First-principles data

With DFT (PBEsol), we obtain for MgTe (P63mc, no. 186) (remark: without LO-TO splitting) a top optical phonon of 276 cm-1.